DFT results

[RPBE//r²SCAN+rVV10] initially bare Al(110), after adsorbing 1.1 O per nm², reaction 1/2 O2(g) → O(surface), 0.90 nm² cell (remark: r2SCAN+rVV10 missed its lab check): mean differential reaction energy over the range from zero to this coverage = -3.58 eV
[RPBE//r²SCAN+rVV10] N-covered NiAl(110) at a coverage of 17.3 N atoms/nm², starting from the clean surface, reaction N(g) → N(surface), 0.92 nm² slab cell (remark: r2SCAN+rVV10 missed its lab check; a rebuilt layer, which a real surface needn't reach): mean differential reaction energy over the range from zero to this coverage = -4.99 eV
[RPBE//r²SCAN+rVV10] Mo(100) surface carrying 5.1 adsorbed sulfur atoms per nm², with no termination before adsorption, reaction 1/2 S2(g) → S(surface), 0.79 nm² slab cell (remark: r2SCAN+rVV10 missed its lab check; r2SCAN+rVV10's magnetism here may be an artefact): mean differential reaction energy over the range from zero to this coverage = -3.74 eV, mean ΔE_rxn from 2.5 nm⁻² up to this coverage = -3.65 eV
[rev-vdW-DF2//r²SCAN+rVV10] clean p(2×2)-reconstructed Si(100) surface with asymmetric (buckled) dimers after uptake of 1.7 Br atoms/nm², reaction 1/2 Br2(g) → Br(surface), 1.18 nm² slab cell (remark: r2SCAN+rVV10 missed its lab check on metals): mean differential reaction energy over the range from zero to this coverage = -2.25 eV
[r²SCAN+rVV10] initially bare Pt(111), after adsorbing 3.7 O per nm², reaction H2O(g) → O(surface) + H2(g), 0.80 nm² cell (remark: this method missed its lab check; r2SCAN+rVV10's magnetism here may be an artefact): mean differential reaction energy over the range from zero to this coverage = 1.14 eV
[rev-vdW-DF2//r²SCAN+rVV10] restructured, hydroxylated h-La2O3(0001) surface bearing OH, after OH-to-Cl exchange at 10.0 sites per nm², reaction OH(surface) + 1/2 Cl2(g) → Cl(surface) + 1/2 O2(g) + 1/2 H2(g), 1.20 nm² slab cell (remark: not checked against measurements; a rebuilt layer, which a real surface needn't reach): mean differential reaction energy over the range from zero to this coverage = 0.90 eV
[HSE06//r²SCAN+rVV10] rearranged form of bare monoclinic HfO2(001), after replacing 11.4 O per nm² by S, reaction O(surface) + H2S(g) → S(surface) + H2O(g), 1.05 nm² cell (remark: not checked against measurements; a rebuilt layer, which a real surface needn't reach): mean differential reaction energy over the range from zero to this coverage = 0.35 eV, mean ΔE_rxn from 8.5 nm⁻² up to this coverage = 0.70 eV
[rev-vdW-DF2//r²SCAN+rVV10] HF-treated amorphous Al2O3 (bare before treatment, 7.2 HF/nm² adsorbed), reaction HF(g) → HF(surface, split or whole), 1.11 nm² slab cell (remark: not checked against measurements; a rebuilt layer, which a real surface needn't reach; one patch of a glass that a learned potential made): mean differential reaction energy over the range from zero to this coverage = -1.54 eV, mean ΔE_rxn from 5.4 nm⁻² up to this coverage = -1.20 eV
[rev-vdW-DF2//r²SCAN+rVV10] initially bare Si0.5Ge0.5(100), with buckled dimers (p(2×2)), after adsorbing 13.1 Br per nm², reaction 1/2 Br2(g) → Br(surface), 1.23 nm² slab cell (remark: r2SCAN+rVV10 missed its lab check on metals; a rebuilt layer, which a real surface needn't reach; one random arrangement of the alloy): mean differential reaction energy over the range from zero to this coverage = -1.45 eV, mean ΔE_rxn from 9.8 nm⁻² up to this coverage = -1.12 eV
[RPBE//r²SCAN+rVV10] fluorinated ZnO(10-10) (wurtzite, rearranged, with F) following O → 2 F substitution at 3.0 sites/nm², reaction O(surface) + 2 HF(g) → 2 F(surface) + H2O(g), 1.34 nm² slab cell (remark: not checked against measurements; a rebuilt layer, which a real surface needn't reach): mean differential reaction energy over the range from zero to this coverage = -0.76 eV, mean ΔE_rxn from 2.2 nm⁻² up to this coverage = -0.56 eV
[RPBE//r²SCAN+rVV10] Ni(111) surface carrying 1.6 adsorbed chlorine atoms per nm², with no termination before adsorption, reaction Cl(g) → Cl(surface), 0.62 nm² slab cell (remark: r2SCAN+rVV10 missed its lab check): mean differential reaction energy over the range from zero to this coverage = -2.99 eV
[r²SCAN+rVV10] F-covered AlN(10-10) at a coverage of 8.6 F atoms/nm², starting from the clean surface, reaction F(g) → F(surface), 0.93 nm² slab cell (remark: not checked against measurements; a rebuilt layer, which a real surface needn't reach): mean differential reaction energy over the range from zero to this coverage = -5.20 eV
[rev-vdW-DF2//r²SCAN+rVV10] 0.25 ML O(hcp)-(2×2)/Ru(0001) + 4.0 F(ads) per nm², reaction HF(g) → F(surface) + 1/2 H2(g), 1.01 nm² slab cell (remark: r2SCAN+rVV10 missed its lab check): mean differential reaction energy over the range from zero to this coverage = -0.26 eV
[r²SCAN+rVV10] initially bare Ge(100), with buckled dimers (p(2×2)), after adsorbing 3.1 Cl per nm², reaction 1/2 Cl2(g) → Cl(surface), 1.28 nm² cell (remark: this method missed its lab check on metals): mean differential reaction energy over the range from zero to this coverage = -2.26 eV, mean ΔE_rxn from 1.6 nm⁻² up to this coverage = -2.25 eV
[r²SCAN+rVV10] I-covered RuAl(110) at a coverage of 1.0 I atoms/nm², starting from the clean surface, reaction HI(g) → I(surface) + 1/2 H2(g), 1.00 nm² slab cell (remark: this method missed its lab check; its electronic state is in doubt; r2SCAN+rVV10's magnetism here may be an artefact): mean differential reaction energy over the range from zero to this coverage = -2.27 eV
[r²SCAN+rVV10] initially bare bixbyite In2O3(111), after replacing 1.7 O per nm² by 2 F each, reaction O(surface) + F2(g) → 2 F(surface) + 1/2 O2(g), 1.78 nm² cell (remark: not checked against measurements): mean differential reaction energy over the range from zero to this coverage = -5.40 eV
[HSE06//r²SCAN+rVV10] a-InGaZnO4 with surface OH (rearranged structure) after OH → Br exchange at 6.9 sites/nm², reaction OH(surface) + 1/2 Br2(g) → Br(surface) + 1/2 O2(g) + 1/2 H2(g), 1.16 nm² slab cell (remark: not checked against measurements; a rebuilt layer, which a real surface needn't reach; one patch of a glass that a learned potential made): mean differential reaction energy over the range from zero to this coverage = 1.58 eV
[RPBE//r²SCAN+rVV10] Ir(111) surface carrying 15.7 adsorbed fluorine atoms per nm², with no termination before adsorption, reaction HF(g) → F(surface) + 1/2 H2(g), 0.76 nm² slab cell (remark: r2SCAN+rVV10 missed its lab check): mean differential reaction energy over the range from zero to this coverage = 0.67 eV
[rev-vdW-DF2//r²SCAN+rVV10] ML-MoS2 with a substitutional Cl density of 11.5 nm⁻² on S sites, reaction S(surface) + HCl(g) + 1/2 H2(g) → Cl(surface) + H2S(g), 1.40 nm² slab cell (remark: not checked against measurements): mean differential reaction energy over the range from zero to this coverage = 1.15 eV, mean ΔE_rxn from 8.6 nm⁻² up to this coverage = 0.68 eV
[RPBE//r²SCAN+rVV10] α-quartz SiO2(0001), geminal silanol coverage 9.7 nm⁻², after Cl replacement of 9.7 nm⁻² OH, reaction OH(surface) + 1/2 Cl2(g) → Cl(surface) + 1/2 O2(g) + 1/2 H2(g), 1.44 nm² slab cell (remark: not checked against measurements; a rebuilt layer, which a real surface needn't reach): mean differential reaction energy over the range from zero to this coverage = 2.00 eV
[HSE06//r²SCAN+rVV10] (0001)-oriented GaN with OH (θ = 0.75) and H2O (θ = 0.25) on separate top Ga atoms, after Cl-for-OH substitution at an areal density of 1.0 × 10¹⁴ cm⁻², reaction OH(surface) + 1/2 Cl2(g) → Cl(surface) + 1/2 O2(g) + 1/2 H2(g), 1.05 nm² slab cell (remark: not checked against measurements; the polar slab has an unscreened field; the starting surface has a lower form): mean differential reaction energy over the range from zero to this coverage = 1.02 eV
[rev-vdW-DF2//r²SCAN+rVV10] O-covered TiN(100) at a coverage of 16.8 O atoms/nm², starting from the clean surface, reaction H2O(g) → O(surface) + H2(g), 0.71 nm² slab cell (remark: not checked against measurements; a rebuilt layer, which a real surface needn't reach; the slab may be too thin): mean differential reaction energy over the range from zero to this coverage = -0.67 eV
[(RPA+rSE)@PBEsol//r²SCAN+rVV10] reconstruction of the clean β-phase Ga2O3 (010) face, with 2.9 O removed per nm² and 2 F put in place of each, reaction O(surface) + 2 HF(g) → 2 F(surface) + H2O(g), 1.37 nm² slab cell (remark: not checked against measurements; a rebuilt layer, which a real surface needn't reach): mean differential reaction energy over the range from zero to this coverage = -2.40 eV
[r²SCAN+rVV10] structurally rearranged NH2- and NH-functionalized amorphous Si3N4 that has adsorbed 6.9 HCl molecules per square nanometer, reaction HCl(g) → HCl(surface, split or whole), 1.16 nm² slab cell (remark: not checked against measurements; a rebuilt layer, which a real surface needn't reach; its edge-sharing tetrahedra may be unusually reactive; one patch of a glass that a learned potential made): mean differential reaction energy over the range from zero to this coverage = -1.37 eV, mean ΔE_rxn from 5.2 nm⁻² up to this coverage = -0.98 eV
[rev-vdW-DF2//r²SCAN+rVV10] Cu(110) surface carrying 2.8 adsorbed sulfur atoms per nm², with no termination before adsorption, reaction S(g) → S(surface), 0.72 nm² slab cell (remark: r2SCAN+rVV10 missed its lab check): mean differential reaction energy over the range from zero to this coverage = -4.91 eV
[RPBE//r²SCAN+rVV10] initially bare monoclinic ZrO2 (-111) surface after exchanging 3.0 O nm⁻² for 2 F apiece, reaction O(surface) + 2 HF(g) → 2 F(surface) + H2O(g), 1.33 nm² slab cell (remark: not checked against measurements): mean differential reaction energy over the range from zero to this coverage = -1.65 eV, mean ΔE_rxn from 1.5 nm⁻² up to this coverage = -1.48 eV
[rev-vdW-DF2//r²SCAN+rVV10] 4H-SiC(0001), with one H on each top Si atom, after replacing 1.0 H per nm² by F, reaction H(surface) + HF(g) → F(surface) + H2(g), 0.98 nm² slab cell (remark: r2SCAN+rVV10 missed its lab check on metals; on the hexagonally stacked one of this polytype's two terraces): mean differential reaction energy over the range from zero to this coverage = -1.29 eV
[rev-vdW-DF2//r²SCAN+rVV10] restructured a-Ta2O5 with OH groups after adsorption of 6.3 HF molecules per nm², reaction HF(g) → HF(surface, split or whole), 1.27 nm² slab cell (remark: not checked against measurements; a rebuilt layer, which a real surface needn't reach; one patch of a glass that a learned potential made): mean differential reaction energy over the range from zero to this coverage = -1.12 eV, mean ΔE_rxn from 4.7 nm⁻² up to this coverage = -0.99 eV
[rev-vdW-DF2//r²SCAN+rVV10] initially bare rutile SnO2(110), after replacing 2.3 O per nm² by 2 Cl each, reaction O(surface) + 2 HCl(g) → 2 Cl(surface) + H2O(g), 1.29 nm² cell (remark: not checked against measurements; sensitive to the slab's thickness): mean differential reaction energy over the range from zero to this coverage = -1.96 eV, mean ΔE_rxn from 1.6 nm⁻² up to this coverage = -1.86 eV
[r²SCAN+rVV10] Pd(110) surface carrying 1.2 adsorbed chlorine atoms per nm², with no termination before adsorption, reaction 1/2 Cl2(g) → Cl(surface), 0.86 nm² slab cell (remark: this method missed its lab check; its electronic state is in doubt; r2SCAN+rVV10's magnetism here may be an artefact): mean differential reaction energy over the range from zero to this coverage = -2.21 eV